DFT results

Compound, Space group, Case, Theory, Computed band gap E_g [eV]
CsMgBiCl6, "P312, no. 149", at a pressure of 3 GPa, vdW-DF-C09, 3.50